Calculated properties

compound & symmetry & system & theory & remark & electron affinity χ [eV] & experimental value \\
\hline
(010)-oriented Li$_3$SbNi$_2$O$_6$ surface & C2/m, monoclinic & 13.4 Å film & HSE06 & - & 2.3 & - \\
RbSrCl3 & Pnma & (001) surface, 15.2 Å film & LDA & - & 2.5 & - \\
(110)-oriented BaAs$_2$Te$_2$Se$_6$ surface & P$\bar{1}$, triclinic & 13.0 Å film & r²SCAN & - & 3.9 & - \\
AgBS2 & - & (100) film, about 13 Å thick (on the ordered crystal's own axes) & HSE06 & - & 4.0 & - \\
SiSbSe$_3$ & - & neutral Se vacancy defect (VSe) in a sheet, 30-atom cell & LDA & doubtful & 4.5 & - \\
(100)-oriented perovskite YRuO$_3$ surface & - & 11.6 Å film & r²SCAN & - & 4.3 & - \\
(001)-oriented scheelite-type LiBiF$_4$ surface & - & 8.4 Å film & r²SCAN & - & 3.0 & - \\
Fr2TaOCl5 & I4mm & (100) surface, 7.1 Å film & SOGGA & - & 3.6 & - \\
(100)-oriented CsNaHgTe$_2$ surface & I$\bar{4}$m2, tetragonal & 9.5 Å film & r²SCAN & - & 3.4 & - \\
CaMnF6 & Fm-3m & (001) surface, 4.0 Å film & PBEsol+U & - & 5.7 & - \\
NbSe$_2$I$_2$ & C2/m, monoclinic & sheet, 2 layers & r²SCAN+rVV10 & - & 4.1 & - \\
LiSO3F & C2/m & sheet, 2 layers & mBEEF & - & 1.8 & - \\
(010)-oriented RhSbO$_4$ surface & P2$_1$/c, monoclinic & 9.2 Å film & BLYP & - & 5.7 & - \\
(110)-oriented ordered PbSe$_{0.5}$Te$_{0.5}$ surface & Pmn2$_1$, orthorhombic & 12.6 Å film & HSEsol & - & 3.9 & - \\
CdSbO2F & P21/m & sheet, 1 layer & HSE06+D3 & - & 3.3 & - \\
SrTiO$_3$ (strontium titanium oxide) & P2$_1$/m, monoclinic & (100) surface plane, 21.5 Å film & r²SCAN & - & 1.8 & SrTiO3 (Pm-3m): electron affinity = 3.9 eV \\
Ba2BiNbO6 & C2/m & (010) surface, 9.0 Å film & HISS & - & 3.2 & - \\
(100)-oriented ordered Mg$_{0.5}$Zn$_{0.5}$Se surface & Pmn2$_1$, orthorhombic & 10.2 Å film & PBEsol & - & 3.7 & - \\
TlSbF6 & C2/m & (100) surface, 15.3 Å film & PBEsol & - & 4.5 & - \\
Mg$_3$Bi$_2$ (magnesium bismuthide) & - & (0001) film, about 14 Å thick, with Sb for the outermost Bi & BEEF-vdW & - & 5.0 & - \\
Sr2SbBr & R-3m & (11-20) surface, 7.1 Å film & HSE12 & - & 2.8 & - \\
(100)-oriented ZrTaN$_3$ surface & Pnma, orthorhombic & 8.6 Å film & r²SCAN+D3(BJ)-ATM & - & 4.6 & - \\
(311)-oriented Ag$_3$Te surface & Pm$\bar{3}$m, cubic & 7.7 Å film & HSE06 & - & 4.9 & - \\
(001)-oriented LaSeO$_3$F surface & P2$_1$/m, monoclinic & 20.1 Å film & HSE06 & - & 0.9 & - \\
(11$\bar{2}$0)-oriented Na$_2$Li$_2$SrP$_2$ surface & R$\bar{3}$m, rhombohedral & 4.4 Å film & SCAN+rVV10 & - & 2.2 & - \\
CdPSe2S & - & sheet & HSE06 & - & 3.8 & - \\
(110)-oriented half-Heusler HfRhAs surface & F$\bar{4}$3m, cubic & 12.7 Å film & HSE06 & - & 3.6 & - \\
NiWO$_4$ (nickel(II) tungstate) & P2$_1$/c, monoclinic & (001) surface plane, 10.0 Å film & HSEsol & - & 4.9 & - \\
BaCrO$_4$ (barium chromate) & Cmcm, orthorhombic & (001) surface plane, 15.9 Å film & r²SCAN & - & 4.6 & - \\
(001)-oriented FrAlPo$_2$ surface & C2/c, monoclinic & 12.3 Å film & HLE16 & - & 3.2 & - \\
LiCaAs & - & (001) film, about 8 Å thick, with Ba for the outermost Ca & PBEsol+D3 & - & 1.4 & - \\
NaLiTe & Pnma & (100) surface, 11.4 Å film & TASK & - & 1.9 & - \\